Computed values

r²SCAN run on B_i in amorphous Ta50N32O18, optimized from starting points in the largest free-volume pockets, avg. over sites (remark: a learned potential made the glass) finished: Bader charge of B (at the easiest hop's saddle) = 0.49 e, Bader volume of B (at the easiest hop's saddle) = 7.1 Å³, magnetic moment of B (at the easiest hop's saddle) = 0 μB, distance from B to its nearest atom (at the easiest hop's saddle) = 1.58 Å
r²SCAN run on B_i in amorphous W2C, optimized from starting points in the largest free-volume pockets, avg. over sites (remark: a learned potential made the glass) finished: Bader charge of B (at the easiest hop's saddle) = -0.37 e, Bader volume of B (at the easiest hop's saddle) = 8.3 Å³, magnetic moment of B (at the easiest hop's saddle) = 0 μB, distance from B to its nearest atom (at the easiest hop's saddle) = 1.95 Å
r²SCAN run on an extra B atom in amorphous Ta36Si14N50, in one cell, at the highest saddle of the easiest endless path, with nearby atoms N 1.87, Si 1.96, Ta 2.07, Ta 2.11, Ta 2.19 Å away (remark: a learned potential made the glass) finished: Bader charge of B = -1.09 e, rough partial volume of B = 9.5 Å³, largest displacement of a host atom (one of Ta) = 0.57 Å
r²SCAN run on an extra B atom in amorphous Ru72B28, relaxed from the largest voids, mean over sites (remark: a learned potential made the glass) finished: Bader charge of B (at rest) = -0.06 e, Bader volume of B (at rest) = 6.6 Å³, magnetic moment of B (at rest) = 0 μB, distance from B to its nearest atom (at rest) = 1.99 Å
r²SCAN run on B_i in amorphous Ti35Al15N50, optimized from starting points in the largest free-volume pockets, avg. over sites (remark: a learned potential made the glass) finished: Bader charge of B (at rest) = 0.85 e, Bader volume of B (at rest) = 7.3 Å³, magnetic moment of B (at rest) = 0 μB, distance from B to its nearest atom (at rest) = 1.55 Å
r²SCAN run on c-BN, Be replacing B paired with C replacing B, charge state 0 finished: Bader charge of B (mean over 3 atoms 3.4 Å from the defect's centre) = 2.20 e, Bader charge of B (one atom 3.8 Å from the defect's centre) = 2.20 e
r²SCAN run on B substituting for W in amorphous WSi2, average over sites (remark: a learned potential made the glass) finished: Bader charge of B = -1.52 e, Bader volume of B = 12.8 Å³, magnetic moment of B = 0 μB, distance from B to its nearest atom = 2.03 Å